Relaxed structures from a DFT study of SiHCl3 adsorbed on Ni/Si-terminated NiSi(111) precovered with 1.9 dmap per nm²

They can include metastable forms and reference structures, such as a clean host or a free molecule. Learned potentials proposed many of the starting structures, and made any amorphous part.

A slab (C15Cl3H37N3Ni56O3Si65), relaxed in rev-vdW-DF2 with the first 68 atoms held:
182
Lattice="12.7812 0 0 -2.3901 12.0786 0 0 0 30" pbc="T T F"
Si 12.391 1.375 6
Si 5.402 4.395 6
Si 11.195 7.415 6
Si 4.207 10.434 6
Ni 7.761 0.351 6.214
Ni 0.773 3.371 6.214
Ni 6.566 6.391 6.214
Ni -0.422 9.41 6.214
Si 2.795 2.331 6.349
Si 8.588 5.351 6.349
Si 1.6 8.37 6.349
Si 7.393 11.39 6.349
Si 8.068 2.721 6.425
Si 1.08 5.741 6.425
Si 6.873 8.76 6.425
Si -0.115 11.78 6.425
Ni 10.09 1.681 6.56
Ni 3.102 4.701 6.56
Ni 8.895 7.721 6.56
Ni 1.907 10.74 6.56
Si 5.46 0.657 6.774
Si 11.253 3.677 6.774
Si 4.265 6.697 6.774
Si 10.058 9.716 6.774
Ni 4.741 2.824 7.511
Ni 10.534 5.844 7.511
Ni 3.546 8.863 7.511
Ni 9.339 11.883 7.511
Ni 1.213 1.257 7.78
Ni 7.007 4.277 7.78
Ni 0.018 7.296 7.78
Ni 5.811 10.316 7.78
Si 7.483 0.404 8.517
Si 0.494 3.424 8.517
Si 6.288 6.443 8.517
Si -0.701 9.463 8.517
Ni 8.646 2.4 8.731
Ni 1.658 5.42 8.731
Ni 7.451 8.439 8.731
Ni 0.463 11.459 8.731
Si 10.668 1.36 8.866
Si 3.16 1.75 8.942
Si 3.68 4.379 8.866
Si 8.953 4.77 8.942
Si 9.473 7.399 8.866
Si 1.965 7.789 8.942
Si 2.485 10.419 8.866
Si 7.758 10.809 8.942
Ni 5.182 0.71 9.077
Ni 10.975 3.73 9.077
Ni 3.987 6.749 9.077
Ni 9.78 9.769 9.077
Si 6.345 2.706 9.291
Si -0.643 5.725 9.291
Si 5.15 8.745 9.291
Si -1.838 11.765 9.291
Ni -0.167 1.853 10.028
Ni 5.627 4.873 10.028
Ni -1.362 7.892 10.028
Ni 4.432 10.912 10.028
Ni 9.087 0.286 10.296
Ni 2.099 3.305 10.296
Ni 7.892 6.325 10.296
Ni 0.903 9.345 10.296
Si 8.368 2.453 11.033
Si 1.38 5.472 11.033
Si 7.173 8.492 11.033
Si 0.185 11.512 11.033
Ni 3.729 1.45 11.242
Ni 8.336 10.478 11.196
Ni 9.524 4.467 11.26
Ni 2.539 7.493 11.256
Si 5.751 0.393 11.413
Si 11.538 3.383 11.432
Si 4.572 6.419 11.416
Si 9.834 6.835 11.447
Si 10.365 9.435 11.424
Si 2.839 9.87 11.424
Si 11.014 0.779 11.489
Si 4.036 3.817 11.478
Ni -2.134 11.788 11.543
Ni 6.048 2.745 11.56
Ni -0.939 5.741 11.551
Ni 4.869 8.792 11.569
Si 1.44 1.713 11.751
Si 7.233 4.736 11.764
Si 0.241 7.756 11.757
Si 6.053 10.793 11.775
Ni 6.531 6.949 12.584
Ni 7.628 0.891 12.697
Ni 0.624 3.945 12.736
Ni -0.564 9.999 12.761
Ni 9.935 2.316 12.892
Ni 2.955 5.372 12.862
Ni 8.767 8.373 12.866
Ni 1.781 11.416 12.852
Si 3.406 1.394 13.616
Si 9.201 4.372 13.637
Si 2.17 7.414 13.622
Ni 3.341 9.469 13.604
Si 8.016 10.438 13.561
Ni 11.53 0.437 13.703
Ni 4.568 3.487 13.714
Ni 10.36 6.47 13.661
Si -0.37 5.61 13.85
Ni 1.073 1.748 13.929
Si 6.627 2.543 13.871
Ni -0.12 7.789 13.943
Si 5.279 8.403 13.917
Si -1.588 11.659 13.851
Ni 6.868 4.747 13.96
Si 4.919 5.895 13.964
Ni 5.675 10.646 13.951
Si 11.786 2.728 14.149
Si 10.636 8.784 14.084
Si 3.671 11.735 14.125
Si 1.204 9.665 14.247
Si 9.314 0.492 14.331
Si 2.364 3.613 14.251
Si 8.186 6.6 14.25
O 5.655 0.092 15.723
O 10.434 9.356 15.689
O 11.611 3.152 15.805
H 8.376 9.275 15.785
H 2.455 6.066 16.127
H 0.533 2.044 16.181
H 3.261 9.333 16.204
H 0.883 12.03 16.214
N 2.232 3.973 16.345
N 1.258 9.958 16.348
H 0.363 4.947 16.363
H 3.977 5.165 16.369
N 8.136 6.806 16.374
C 9.257 9.107 16.443
H -0.572 11 16.43
H 7.505 4.788 16.536
H 6.031 6.685 16.458
H 6.672 8.348 16.485
H 3.978 2.81 16.627
H 9.279 5.026 16.575
H 10.188 7.16 16.6
H -0.39 8.642 16.575
H 5.318 10.479 16.643
C -0.072 2.848 16.663
C 2.925 5.241 16.679
H 1.222 7.87 16.712
C 0.472 11.156 16.734
H 2.448 1.915 16.818
C 2.677 10.019 16.843
C 0.826 4.082 16.866
C 8.313 5.432 16.914
C 6.831 7.326 16.853
C 9.25 7.641 16.919
C 3.361 11.391 16.905
C 2.953 2.865 17.025
C 0.629 8.758 16.965
H 9.216 11.131 17.166
H 7.746 0.038 17.3
C 4.808 11.165 17.34
C 9.2 10.113 17.583
H 9.032 2.449 17.685
H 2.858 11.997 17.683
H 11.515 1.447 17.785
H 2.865 5.418 17.768
H 0.519 11.298 17.829
H 0.913 4.318 17.944
H 2.682 9.624 17.875
C 12.164 2.312 17.979
H 8.289 5.482 18.015
H 6.815 7.315 17.959
H 9.183 7.586 18.023
H 2.971 3.054 18.113
H 0.605 8.89 18.062
H 8.275 9.99 18.169
H 10.063 9.989 18.259
H 4.857 10.76 18.363
H 11.581 3.089 18.499
H 0.203 1.997 18.645
Cl 6.475 2.431 19.053
Si 8.525 2.366 19.07
Cl 9.169 0.649 19.981
Cl 9.212 3.942 20.201

A slab (C15Cl3H37N3Ni56O3Si65), relaxed in rev-vdW-DF2 with the first 68 atoms held:
182
Lattice="12.7812 0 0 -2.3901 12.0786 0 0 0 30" pbc="T T F"
Si 12.391 1.375 6
Si 5.402 4.395 6
Si 11.195 7.415 6
Si 4.207 10.434 6
Ni 7.761 0.351 6.214
Ni 0.773 3.371 6.214
Ni 6.566 6.391 6.214
Ni -0.422 9.41 6.214
Si 2.795 2.331 6.349
Si 8.588 5.351 6.349
Si 1.6 8.37 6.349
Si 7.393 11.39 6.349
Si 8.068 2.721 6.425
Si 1.08 5.741 6.425
Si 6.873 8.76 6.425
Si -0.115 11.78 6.425
Ni 10.09 1.681 6.56
Ni 3.102 4.701 6.56
Ni 8.895 7.721 6.56
Ni 1.907 10.74 6.56
Si 5.46 0.657 6.774
Si 11.253 3.677 6.774
Si 4.265 6.697 6.774
Si 10.058 9.716 6.774
Ni 4.741 2.824 7.511
Ni 10.534 5.844 7.511
Ni 3.546 8.863 7.511
Ni 9.339 11.883 7.511
Ni 1.213 1.257 7.78
Ni 7.007 4.277 7.78
Ni 0.018 7.296 7.78
Ni 5.811 10.316 7.78
Si 7.483 0.404 8.517
Si 0.494 3.424 8.517
Si 6.288 6.443 8.517
Si -0.701 9.463 8.517
Ni 8.646 2.4 8.731
Ni 1.658 5.42 8.731
Ni 7.451 8.439 8.731
Ni 0.463 11.459 8.731
Si 10.668 1.36 8.866
Si 3.16 1.75 8.942
Si 3.68 4.379 8.866
Si 8.953 4.77 8.942
Si 9.473 7.399 8.866
Si 1.965 7.789 8.942
Si 2.485 10.419 8.866
Si 7.758 10.809 8.942
Ni 5.182 0.71 9.077
Ni 10.975 3.73 9.077
Ni 3.987 6.749 9.077
Ni 9.78 9.769 9.077
Si 6.345 2.706 9.291
Si -0.643 5.725 9.291
Si 5.15 8.745 9.291
Si -1.838 11.765 9.291
Ni -0.167 1.853 10.028
Ni 5.627 4.873 10.028
Ni -1.362 7.892 10.028
Ni 4.432 10.912 10.028
Ni 9.087 0.286 10.296
Ni 2.099 3.305 10.296
Ni 7.892 6.325 10.296
Ni 0.903 9.345 10.296
Si 8.368 2.453 11.033
Si 1.38 5.472 11.033
Si 7.173 8.492 11.033
Si 0.185 11.512 11.033
Ni 3.729 1.45 11.242
Ni 8.336 10.478 11.196
Ni 9.524 4.466 11.26
Ni 2.539 7.494 11.256
Si 5.751 0.393 11.413
Si 11.538 3.382 11.432
Si 4.573 6.419 11.416
Si 9.834 6.835 11.447
Si 10.365 9.435 11.424
Si 2.839 9.87 11.424
Si 11.014 0.779 11.489
Si 4.037 3.817 11.477
Ni -2.134 11.788 11.542
Ni 6.048 2.745 11.56
Ni -0.939 5.741 11.551
Ni 4.869 8.792 11.569
Si 1.44 1.713 11.751
Si 7.234 4.736 11.764
Si 0.241 7.756 11.757
Si 6.053 10.793 11.775
Ni 6.531 6.949 12.583
Ni 7.628 0.89 12.697
Ni 0.624 3.944 12.737
Ni -0.564 9.998 12.761
Ni 9.936 2.315 12.893
Ni 2.955 5.372 12.861
Ni 8.767 8.373 12.866
Ni 1.781 11.416 12.852
Si 3.407 1.394 13.616
Si 9.202 4.372 13.637
Si 2.169 7.413 13.622
Ni 3.341 9.468 13.604
Si 8.016 10.438 13.561
Ni 11.531 0.436 13.702
Ni 4.569 3.486 13.713
Ni 10.359 6.47 13.661
Ni 1.074 1.748 13.929
Si 6.627 2.542 13.871
Si -0.372 5.608 13.851
Ni -0.12 7.788 13.943
Si 5.278 8.402 13.917
Si -1.588 11.659 13.85
Ni 6.868 4.746 13.959
Si 4.92 5.894 13.964
Ni 5.675 10.645 13.95
Si 10.636 8.784 14.084
Si 3.671 11.734 14.125
Si 11.786 2.727 14.151
Si 8.185 6.599 14.25
Si 1.203 9.664 14.247
Si 9.314 0.491 14.331
Si 2.366 3.613 14.25
O 5.658 0.088 15.724
O 10.434 9.355 15.689
O 11.615 3.143 15.81
H 8.377 9.273 15.785
H 2.45 6.068 16.126
H 0.547 2.043 16.167
H 3.257 9.328 16.203
H 0.888 12.031 16.214
N 2.236 3.974 16.345
N 1.257 9.958 16.348
H 0.364 4.94 16.361
H 3.976 5.174 16.368
N 8.136 6.805 16.373
C 9.258 9.105 16.443
H -0.57 11.006 16.43
H 7.502 4.788 16.535
H 6.031 6.685 16.458
H 6.672 8.348 16.483
H 3.987 2.819 16.625
H 9.277 5.024 16.575
H 10.187 7.157 16.597
H -0.396 8.647 16.576
H 5.318 10.467 16.636
C -0.062 2.839 16.66
C 2.924 5.245 16.678
H 1.213 7.87 16.711
C 0.475 11.158 16.733
H 2.461 1.917 16.817
C 2.676 10.015 16.842
C 0.83 4.078 16.865
C 8.311 5.431 16.914
C 6.831 7.327 16.853
C 9.25 7.639 16.917
C 3.364 11.385 16.905
C 2.963 2.869 17.024
C 0.624 8.76 16.965
H 9.216 11.128 17.167
H 7.753 0.024 17.297
C 4.811 11.153 17.335
C 9.2 10.11 17.584
H 9.074 2.434 17.667
H 2.865 11.991 17.685
H 11.543 1.421 17.779
H 2.864 5.422 17.767
H 0.522 11.3 17.829
H 0.915 4.314 17.943
H 2.68 9.62 17.875
C 12.189 2.289 17.975
H 8.286 5.481 18.015
H 6.816 7.317 17.958
H 9.184 7.583 18.021
H 2.981 3.058 18.112
H 0.601 8.893 18.062
H 8.276 9.986 18.17
H 10.063 9.987 18.259
H 4.862 10.746 18.358
H 11.606 3.057 18.508
H 0.235 1.971 18.63
Cl 6.501 2.44 19.007
Si 8.551 2.361 19.047
Cl 9.171 0.643 19.973
Cl 9.236 3.936 20.18

A slab (C15Cl3H37N3Ni56O3Si65), relaxed in rev-vdW-DF2 with the first 68 atoms held:
182
Lattice="12.7812 0 0 -2.3901 12.0786 0 0 0 30" pbc="T T F"
Si 12.391 1.375 6
Si 5.402 4.395 6
Si 11.195 7.415 6
Si 4.207 10.434 6
Ni 7.761 0.351 6.214
Ni 0.773 3.371 6.214
Ni 6.566 6.391 6.214
Ni -0.422 9.41 6.214
Si 2.795 2.331 6.349
Si 8.588 5.351 6.349
Si 1.6 8.37 6.349
Si 7.393 11.39 6.349
Si 8.068 2.721 6.425
Si 1.08 5.741 6.425
Si 6.873 8.76 6.425
Si -0.115 11.78 6.425
Ni 10.09 1.681 6.56
Ni 3.102 4.701 6.56
Ni 8.895 7.721 6.56
Ni 1.907 10.74 6.56
Si 5.46 0.657 6.774
Si 11.253 3.677 6.774
Si 4.265 6.697 6.774
Si 10.058 9.716 6.774
Ni 4.741 2.824 7.511
Ni 10.534 5.844 7.511
Ni 3.546 8.863 7.511
Ni 9.339 11.883 7.511
Ni 1.213 1.257 7.78
Ni 7.007 4.277 7.78
Ni 0.018 7.296 7.78
Ni 5.811 10.316 7.78
Si 7.483 0.404 8.517
Si 0.494 3.424 8.517
Si 6.288 6.443 8.517
Si -0.701 9.463 8.517
Ni 8.646 2.4 8.731
Ni 1.658 5.42 8.731
Ni 7.451 8.439 8.731
Ni 0.463 11.459 8.731
Si 10.668 1.36 8.866
Si 3.16 1.75 8.942
Si 3.68 4.379 8.866
Si 8.953 4.77 8.942
Si 9.473 7.399 8.866
Si 1.965 7.789 8.942
Si 2.485 10.419 8.866
Si 7.758 10.809 8.942
Ni 5.182 0.71 9.077
Ni 10.975 3.73 9.077
Ni 3.987 6.749 9.077
Ni 9.78 9.769 9.077
Si 6.345 2.706 9.291
Si -0.643 5.725 9.291
Si 5.15 8.745 9.291
Si -1.838 11.765 9.291
Ni -0.167 1.853 10.028
Ni 5.627 4.873 10.028
Ni -1.362 7.892 10.028
Ni 4.432 10.912 10.028
Ni 9.087 0.286 10.296
Ni 2.099 3.305 10.296
Ni 7.892 6.325 10.296
Ni 0.903 9.345 10.296
Si 8.368 2.453 11.033
Si 1.38 5.472 11.033
Si 7.173 8.492 11.033
Si 0.185 11.512 11.033
Ni 3.73 1.451 11.24
Ni 8.337 10.477 11.196
Ni 9.522 4.467 11.255
Ni 2.539 7.492 11.255
Si 5.752 0.393 11.412
Si 11.536 3.384 11.428
Si 4.574 6.42 11.419
Si 9.834 6.835 11.448
Si 10.366 9.434 11.427
Si 2.84 9.868 11.428
Si 11.015 0.777 11.485
Si 4.034 3.819 11.48
Ni -0.939 5.741 11.549
Ni -2.133 11.788 11.544
Ni 6.044 2.747 11.557
Ni 4.87 8.792 11.572
Si 1.443 1.712 11.746
Si 7.232 4.738 11.765
Si 0.241 7.757 11.761
Si 6.053 10.793 11.779
Ni 6.531 6.951 12.591
Ni 7.625 0.896 12.696
Ni 0.625 3.946 12.726
Ni -0.561 9.999 12.763
Ni 9.934 2.314 12.882
Ni 2.952 5.374 12.866
Ni 8.77 8.369 12.871
Ni 1.784 11.419 12.852
Si 3.399 1.394 13.612
Si 9.198 4.368 13.63
Si 2.181 7.423 13.624
Ni 3.352 9.48 13.612
Si 8.017 10.435 13.558
Ni 11.53 0.436 13.701
Ni 4.556 3.489 13.72
Ni 10.369 6.468 13.662
Si -0.349 5.623 13.842
Ni 1.067 1.741 13.921
Si 6.619 2.551 13.863
Si 5.288 8.411 13.928
Si -1.592 11.653 13.855
Ni 6.864 4.75 13.96
Si 4.915 5.898 13.969
Ni -0.109 7.8 13.953
Ni 5.676 10.653 13.959
Si 11.794 2.728 14.124
Si 10.641 8.782 14.091
Si 3.675 11.749 14.129
Si 1.216 9.672 14.249
Si 9.317 0.49 14.315
Si 2.345 3.607 14.252
Si 8.196 6.588 14.257
O 5.65 0.152 15.712
O 10.425 9.351 15.698
O 11.588 3.211 15.752
H 8.366 9.228 15.756
H 2.44 6.04 16.142
H 3.317 9.432 16.225
H 0.832 12.037 16.203
H 0.411 2.022 16.289
N 2.184 3.95 16.349
H 0.341 4.973 16.425
H 3.948 5.115 16.373
N 8.164 6.768 16.395
C 9.238 9.093 16.433
N 1.287 9.983 16.356
H -0.581 10.955 16.428
H 6.063 6.596 16.479
H 6.664 8.274 16.516
H 3.909 2.753 16.615
H 7.589 4.734 16.566
H 9.354 5.015 16.565
H 10.204 7.169 16.632
H -0.32 8.617 16.594
C -0.168 2.887 16.686
C 2.899 5.205 16.689
H 1.316 7.895 16.723
C 0.457 11.152 16.731
H 2.362 1.887 16.804
H 5.361 10.733 16.755
C 0.787 4.079 16.892
C 8.388 5.396 16.928
C 6.848 7.254 16.879
C 9.254 7.636 16.933
C 2.702 10.096 16.859
C 3.329 11.494 16.922
C 2.888 2.825 17.018
C 0.699 8.767 16.976
H 9.11 11.131 17.108
C 4.763 11.358 17.438
H 7.626 0.272 17.474
C 9.136 10.123 17.548
H 5.149 0.019 17.655
H 11.256 1.627 17.788
H 2.845 5.378 17.779
H 0.497 11.308 17.825
H 2.712 9.702 17.892
C 11.937 2.467 17.986
H 0.908 4.279 17.974
H 8.387 5.435 18.032
H 6.832 7.237 17.984
H 9.175 7.597 18.036
H 2.913 3.005 18.107
H 0.682 8.902 18.072
H 8.218 9.973 18.14
H 10.004 10.055 18.224
H 11.345 3.3 18.399
H 4.777 10.917 18.448
H -0.101 2.158 18.738
Cl -0.853 6.315 19.218
H -1.22 9.123 19.822
Si -1.363 7.822 20.503
Cl 9.48 7.575 21.107
Cl -0.127 7.77 22.13

A slab (C15Cl3H37N3Ni56O3Si65), relaxed in rev-vdW-DF2 with the first 68 atoms held:
182
Lattice="12.7812 0 0 -2.3901 12.0786 0 0 0 30" pbc="T T F"
Si 12.391 1.375 6
Si 5.402 4.395 6
Si 11.195 7.415 6
Si 4.207 10.434 6
Ni 7.761 0.351 6.214
Ni 0.773 3.371 6.214
Ni 6.566 6.391 6.214
Ni -0.422 9.41 6.214
Si 2.795 2.331 6.349
Si 8.588 5.351 6.349
Si 1.6 8.37 6.349
Si 7.393 11.39 6.349
Si 8.068 2.721 6.425
Si 1.08 5.741 6.425
Si 6.873 8.76 6.425
Si -0.115 11.78 6.425
Ni 10.09 1.681 6.56
Ni 3.102 4.701 6.56
Ni 8.895 7.721 6.56
Ni 1.907 10.74 6.56
Si 5.46 0.657 6.774
Si 11.253 3.677 6.774
Si 4.265 6.697 6.774
Si 10.058 9.716 6.774
Ni 4.741 2.824 7.511
Ni 10.534 5.844 7.511
Ni 3.546 8.863 7.511
Ni 9.339 11.883 7.511
Ni 1.213 1.257 7.78
Ni 7.007 4.277 7.78
Ni 0.018 7.296 7.78
Ni 5.811 10.316 7.78
Si 7.483 0.404 8.517
Si 0.494 3.424 8.517
Si 6.288 6.443 8.517
Si -0.701 9.463 8.517
Ni 8.646 2.4 8.731
Ni 1.658 5.42 8.731
Ni 7.451 8.439 8.731
Ni 0.463 11.459 8.731
Si 10.668 1.36 8.866
Si 3.16 1.75 8.942
Si 3.68 4.379 8.866
Si 8.953 4.77 8.942
Si 9.473 7.399 8.866
Si 1.965 7.789 8.942
Si 2.485 10.419 8.866
Si 7.758 10.809 8.942
Ni 5.182 0.71 9.077
Ni 10.975 3.73 9.077
Ni 3.987 6.749 9.077
Ni 9.78 9.769 9.077
Si 6.345 2.706 9.291
Si -0.643 5.725 9.291
Si 5.15 8.745 9.291
Si -1.838 11.765 9.291
Ni -0.167 1.853 10.028
Ni 5.627 4.873 10.028
Ni -1.362 7.892 10.028
Ni 4.432 10.912 10.028
Ni 9.087 0.286 10.296
Ni 2.099 3.305 10.296
Ni 7.892 6.325 10.296
Ni 0.903 9.345 10.296
Si 8.368 2.453 11.033
Si 1.38 5.472 11.033
Si 7.173 8.492 11.033
Si 0.185 11.512 11.033
Ni 3.731 1.451 11.239
Ni 8.337 10.477 11.198
Ni 9.522 4.468 11.254
Ni 2.54 7.491 11.255
Si 5.751 0.392 11.412
Si 11.534 3.383 11.428
Si 4.574 6.419 11.42
Si 9.833 6.835 11.447
Si 10.366 9.435 11.427
Si 2.841 9.866 11.428
Si 11.016 0.776 11.485
Si 4.034 3.819 11.481
Ni -0.94 5.74 11.546
Ni -2.132 11.788 11.544
Ni 6.044 2.747 11.557
Ni 4.872 8.791 11.574
Si 1.443 1.711 11.745
Si 7.23 4.738 11.765
Si 0.242 7.756 11.76
Si 6.053 10.793 11.78
Ni 6.531 6.952 12.593
Ni 7.625 0.896 12.696
Ni 0.625 3.944 12.721
Ni -0.559 9.997 12.763
Ni 1.783 11.417 12.85
Ni 9.933 2.312 12.881
Ni 2.953 5.373 12.868
Ni 8.771 8.369 12.874
Si 3.396 1.391 13.611
Si 9.197 4.367 13.627
Si 2.185 7.423 13.625
Ni 3.353 9.48 13.614
Si 8.018 10.433 13.565
Ni 11.529 0.434 13.703
Ni 4.555 3.487 13.721
Ni 10.373 6.465 13.655
Si -0.344 5.622 13.836
Ni 1.064 1.738 13.92
Si 6.622 2.554 13.86
Si 5.289 8.411 13.935
Si -1.592 11.651 13.854
Ni 6.864 4.752 13.962
Si 4.915 5.899 13.974
Ni -0.104 7.798 13.951
Ni 5.676 10.654 13.961
Si 11.793 2.727 14.122
Si 10.646 8.779 14.088
Si 3.674 11.748 14.125
Si 2.342 3.603 14.249
Si 9.317 0.49 14.315
Si 8.202 6.586 14.257
Si 1.218 9.672 14.253
O 5.635 0.162 15.7
O 11.575 3.221 15.745
O 10.449 9.341 15.698
H 8.392 9.227 15.798
H 2.454 6.031 16.145
H 3.319 9.443 16.245
H 0.811 12.032 16.2
H 0.381 2.028 16.316
N 2.171 3.944 16.347
H 0.336 4.983 16.399
H 3.95 5.086 16.38
N 8.195 6.755 16.399
N 1.286 9.983 16.358
H -0.591 10.938 16.431
H 9.371 4.99 16.549
H 6.093 6.594 16.504
H 6.703 8.269 16.544
C 9.278 9.075 16.454
H 3.882 2.73 16.623
H 7.604 4.724 16.554
H 10.241 7.145 16.606
H -0.299 8.591 16.579
C -0.192 2.906 16.691
C 2.9 5.188 16.689
H 1.346 7.9 16.737
C 0.445 11.145 16.731
H 2.327 1.878 16.802
H 5.349 10.742 16.765
C 0.772 4.094 16.883
C 8.41 5.377 16.918
C 6.887 7.245 16.898
C 9.297 7.61 16.933
C 2.698 10.113 16.866
C 3.318 11.513 16.915
C 2.859 2.811 17.019
C 0.709 8.76 16.979
H 9.216 11.101 17.175
H 7.619 0.303 17.432
C 4.753 11.39 17.429
H 5.136 0.042 17.645
C 9.209 10.082 17.592
H 11.199 1.698 17.809
H 2.841 5.355 17.779
H 0.485 11.303 17.825
H 2.702 9.733 17.903
C 11.9 2.523 17.996
H 0.887 4.312 17.962
H 8.412 5.406 18.023
H 6.884 7.223 18.002
H 9.241 7.557 18.038
H 2.88 2.991 18.109
H 0.669 8.898 18.075
H 8.284 9.949 18.175
H 10.072 9.966 18.269
H 11.329 3.378 18.393
H 4.771 10.984 18.452
H -0.147 2.207 18.754
Cl 4.084 7.414 19.315
Cl 6.474 9.351 20.605
Si 4.597 8.6 20.9
Cl 3.253 10.135 21.052
H 4.573 7.803 22.141
